Simulation summary

LiTeO3F in #12 was studied in rVV10, where its volume equals 14 Å³ per atom.

CaScZn4 in #47 (-2% biaxial strain in the (001) plane) was studied in DFT (PBEsol), where its volume equals 18 Å³ per atom.

NbW5 in #2 was studied in HISS+SOC, where its volume equals 16 Å³ per atom.

Within BEEF-vdW, Ta2ZrC3 in #129 is found to have a volume of 12 Å³ per atom.

Within DFT (PBEsol), Zr2TiAu in #123 (+1.6% biaxial strain in the (100) plane) is found to have a volume of 20 Å³ per atom.

Pb2GeSi9 in P3m1 was studied in hybrid DFT (HSE06), where its volume equals 23 Å³ per atom.

Ag2Ni5 in I4/mmm was studied in hybrid DFT (HSE06) (remark: doubtful: the cell isn't fully relaxed), where its volume equals 13 Å³ per atom.

Within DFT (PBEsol), MgScNi in #63 is found to have a volume of 17 Å³ per atom.

Within SevenNet-l3i5 (machine-learned potential), In3GaS3Se3 in R3 is found to have a volume of 24 Å³ per atom.

Within N12, ZnCo2Ga in #225 is found to have a volume of 11 Å³ per atom.

Sn2HfTe6 in #12 was studied in optPBE-vdW, where its volume equals 33 Å³ per atom.

Within DFT (PBEsol), HfZrAl in #6 is found to have a volume of 20 Å³ per atom.

Pb3Se4 in #55 was studied in DFT (r2SCAN), where its volume equals 31 Å³ per atom.

Ga2AlP2Bi in #119 was studied in PET-OMAD-S (machine-learned potential), where its volume equals 24 Å³ per atom.

Hf3ZrC2N2 in #123 was studied in PET-OMat-S (machine-learned potential), where its volume equals 12 Å³ per atom.

ScPtCu in #63 was studied in DFT (r2SCAN), where its volume equals 16 Å³ per atom.